Computed values

formula	space group	case	functional	remark	calculated energy gap [eV]	experiment
B3 Cr5	I4/mcm	+1.12% shear strain between [001] and [100]	HSE06 hybrid DFT	-	0.00	unstrained B3 Cr5 (I4/mcm): band gap = 0 eV (metallic, no gap)
La1 O4 W1	I4₁/a	-	BEEF-vdW	doubtful: a missing or small moment may come from starting with too little spin, or none	0.00	-
Mg5 S3 Se2	Immm	-	evGW0@PBEsol	-	3.24	-
Si4 Ta2 Ti3	P2₁/c	-	HSE06 hybrid DFT	-	0.00	-
Br3 Ge1 H1	P6₃	-	HSE06+D3(BJ)	-	4.70	-
C3H5N3O8	Cmc21	-1.5% biaxial strain in the (001) plane	revPBE0	-	6.40	-
Cd6 S5 Se1	R3m	-	HSE06 hybrid DFT	-	1.74	-
Au1 In3 Sr1	I4mm	-	HSE06 hybrid DFT	-	0.00	-
Cu3 Pt1	Pm3̄m	-2% biaxial strain in the (110) plane	HSE06 hybrid DFT	-	0.00	unstrained Cu3 Pt1 (ordered L1_2, Pm-3m): band gap = 0 eV (metallic, no gap)
Au2 Ni1 Sn1	P4/mmm	-	HSE06 hybrid DFT	-	0.00	-
BeZnSeTe	I-4m2	-	HSE06 hybrid DFT	-	2.46	-
Ge2 N2 O1	Cmc2₁	-1% uniaxial strain along [010]	PBE0@PBE	-	5.03	-
Cd2 Hg1 S2 Te1	Cm	-	DFT (PBEsol)	doubtful: the gap is so narrow that the bands may be crossed or inverted	0.07	-
HfBi2	Pnma	-	r2SCAN meta-GGA	-	0.00	-
Hg7 Se5 Te2	R3m	-	SCAN+rVV10	-	0.00	-
Bi1 Fe1 O6 Pb2	Fm3̄m	-	r2SCAN meta-GGA	-	0.00	-
pre-perovskite PbTiO3	I4/m	-	DFT (PBEsol)	-	2.17	-
Ag6 Au1	R3̄m	at 2.5 GPa	WC	-	0.00	-
Ir1 Ni4 W1	F4̄3m	-1.5% biaxial strain in the (001) plane	HSE03	-	0.00	-
gamma-MoNi₃	-	-	DFT-LDA	-	0.00	-
Cd1 Mg2 S2 Se1	R3m	-	CAM-B3LYP	-	5.47	-
Ba5 C6 Y1	C2/m	on the lattice of Ba5YO6	r2SCAN meta-GGA	-	0.00	-
Ir1 Pb2	Fm3̄m	-	sX-LDA	-	0.00	-
Ag1 K2 Li1 O4 Pb1	Cm	-	DFT (PBEsol)	-	0.21	-